Cs2NaBiCl6 (P-3m1) | G0W0 from r2SCAN (with r2SCAN's spin-orbit coupling added) | calculated spin-orbit-corrected G0W0 minimum direct gap: 5.37 eV | calculated ΔE_g (direct minus fundamental, SOC-corrected G0W0): 0.37 eV